Computed values

crystal, case, method, remark, relative energy of the initial configuration (zero: neutral passivated defect alone + gaseous H₂) [eV], transition-state energy relative to the isolated neutral passivated site and gas-phase H₂ [eV], FS energy vs. lone neutral passivated center and H₂(g) [eV]
Ga dangling bond back-bonded to three As atoms near the Al₂O₃/In₀.₅Ga₀.₅As(110) interface, "1.2 Å into the In0.5Ga0.5As from interface 1, the upper (110) face of In0.5Ga0.5As against Al2O3, total charge 0, reaction: Ga-H + H′2 → Ga-H′ + HH′", HISS, one path at one site in one model; not checked against measurements, 0.59, 1.39, 0.17